orthorhombic Ga3NPAs (space group Imm2, No. 44), same cell size and shape as Al3NPAs
functional: r2SCANh
computed band gap: 0.80 eV